- HgSbO₂F (P2₁/m, monoclinic), constrained to the CdSbO₂F lattice: r²SCAN+rVV10 softest optical mode frequency at q = 0 (negative if unstable) 54.85 cm⁻¹
- AgIr₇ (P4/mmm, tetragonal): r2SCAN meta-GGA softest optical mode frequency at q = 0 (negative if unstable) 50.92 cm⁻¹
- stannite-type CuMn2InSe4 (I-42m), -2.25% biaxial strain in the (001) plane: HSE06 hybrid DFT softest optical mode frequency at q = 0 (negative if unstable) 57.74 cm⁻¹
- YZn (Cmcm): PET-OMat-S (machine-learned potential) softest optical mode frequency at q = 0 (negative if unstable) 93.67 cm⁻¹
- Al3As2Sb (I-4m2), at 2 GPa: DFT (PBEsol) softest optical mode frequency at q = 0 (negative if unstable) 63.18 cm⁻¹, average lattice thermal conductivity at 300 K 29.85 W/mK, κL (⊥ c, 300 K) 33.66 W/mK, average lattice thermal conductivity of the isotopically pure crystal at 300 K 30.19 W/mK
- Zn₄SeSPo₂ (I-4, tetragonal), under uniaxial strain of +1% in the [110] direction: HSE06 hybrid DFT softest optical mode frequency at q = 0 (negative if unstable) 52.49 cm⁻¹
- MoP (P-6m2), +4.5% shear strain between [0001] and [11-20]: DFT (PBEsol) softest optical mode frequency at q = 0 (negative if unstable) 370.0 cm⁻¹, electron-phonon coupling constant λ 0.275, electron mean free path at 300 K 10.83 nm
- CdSn3TeSSe2 (Amm2): r2SCAN meta-GGA softest optical mode frequency at q = 0 (negative if unstable) -69.61 cm⁻¹
- CaLaAuZn (F-43m): vdW-DF-cx softest optical mode frequency at q = 0 (negative if unstable) 66.80 cm⁻¹
- InGa₂N₃ (P3m1, trigonal), constrained to the InAl₂N₃ lattice: DFT (PBEsol) softest optical mode frequency at q = 0 (negative if unstable) 50.91 cm⁻¹
- KYS₂ (R-3m, rhombohedral), ε_biax = -1% in the (11-20) plane: WC softest optical mode frequency at q = 0 (negative if unstable) 112.0 cm⁻¹
- ZrTi3Mo6Cr2 (R3m), on the lattice of Hf3ZrMo6Cr2: DFT (PBEsol) softest optical mode frequency at q = 0 (negative if unstable) 103.1 cm⁻¹
- Ca4Mg2Sb3As (Cm), on the lattice of Sr4Mg2Sb3As: r2SCAN meta-GGA softest optical mode frequency at q = 0 (negative if unstable) 61.32 cm⁻¹, mean electronic dielectric constant ε∞ 8.514, n∞ (orientational average) 2.918
- Hf₂Ru₆B (Fm-3m, cubic): HSE06 hybrid DFT softest optical mode frequency at q = 0 (negative if unstable) 95.63 cm⁻¹
- Cs₂YbCl₄ (I4/mmm, tetragonal), at a pressure of 4.5 GPa: SevenNet-0 (machine-learned potential) softest optical mode frequency at q = 0 (negative if unstable) 37.40 cm⁻¹
- Pt₃Pd₅ (R-3m, rhombohedral): PET-OMAD-S (machine-learned potential) softest optical mode frequency at q = 0 (negative if unstable) 100.9 cm⁻¹
- ScHfZr₃ (Cm, monoclinic): r2SCAN meta-GGA softest optical mode frequency at q = 0 (negative if unstable) 83.29 cm⁻¹
- Ti₂Nb₂VN₅ (P3m1, trigonal): DFT (PBEsol) softest optical mode frequency at q = 0 (negative if unstable) 102.9 cm⁻¹, basal-plane ρe-ph at 300 K 25.53 μΩ cm, c-axis resistivity due to electron-phonon scattering at 300 K 206.3 μΩ cm, electron-phonon coupling constant λ 0.317, electron mean free path at 300 K 5.358 nm
- Ir₂ZnGe (Fm-3m, cubic): MACE-MPA-0 (machine-learned potential) softest optical mode frequency at q = 0 (negative if unstable) 130.8 cm⁻¹
- Pd₃Ir₃GeSi₂ (P-6, hexagonal): SevenNet-0 (machine-learned potential) softest optical mode frequency at q = 0 (negative if unstable) 54.79 cm⁻¹
- CuIn₂Cl₄ (C2/m, monoclinic): rVV10 softest optical mode frequency at q = 0 (negative if unstable) -29.33 cm⁻¹
- CaSn2 (Cmcm): DFT-LDA softest optical mode frequency at q = 0 (negative if unstable) 39.19 cm⁻¹
- Ba₂N₂Te (C2/m, monoclinic): WC softest optical mode frequency at q = 0 (negative if unstable) 74.68 cm⁻¹
- Ba2AlNbO6 (Fm-3m), on the lattice of Ba2AlBiO6: SevenNet-0 (machine-learned potential) softest optical mode frequency at q = 0 (negative if unstable) -47.63 cm⁻¹